formula; case; functional; remark; Em of the Re–vacancy complex on Ir sites, ∥ [-101] [eV]; Em of the Re–vacancy complex on Ir sites, ∥ [1-21] [eV]
diffusion of Re along the coincidence interface between Ir(111) and Ti-terminated TiN(111); 16:13 lattice match, 13.9° rotation, strains of 0.8% and 0.8% in TiN; RPBE; "the same calculation in r2SCAN missed its lab check; an idealized interface; metastable, as the host can rebuild around the defect; not relaxed in its magnetic state"; 3.22; 3.22